GW (G0W0@r2SCAN) gives Te2SeO7 (Pmn2_1, orthorhombic) a calculated band gap of 5.23 eV.